When ordered CdSe0.8S0.2 (No. 44) is calculated with HSE, the theoretical minimum vertical gap between the valence and conduction bands is 1.58 eV.